Formula  Symmetry  Functional  Remark  Result
Gd3AlS6  Cmc21  HSE06  -  calculated smallest direct gap 3.13 eV; calculated band gap including spin-orbit coupling 3.10 eV
CaCuSF  P4/nmm  HSE06  -  calculated smallest direct gap 2.91 eV
AgAlTeS  Cc  HSE06  -  calculated smallest direct gap 2.40 eV; ρ 4.75 g/cc; energy relative to competing phases 41 meV/atom
orthorhombic barium dichloride  Pnma  HSE06  -  calculated smallest direct gap 6.29 eV
Mg3SeS2  C2/c  r2SCANh  -  calculated smallest direct gap 3.71 eV; ρ 3.24 g/cc; energy relative to competing phases 15 meV/atom
NdMoBO6  P21/c  HSE06  4f levels left out  calculated smallest direct gap 5.25 eV
Ti3Sn7O20  Cmmm  r2SCANh  -  calculated smallest direct gap 3.38 eV; calculated band gap including spin-orbit coupling 3.38 eV; ρ 6.25 g/cc; energy relative to competing phases 30 meV/atom
Pr2TiO5  Pnma  HSE06  4f levels left out  calculated smallest direct gap 5.26 eV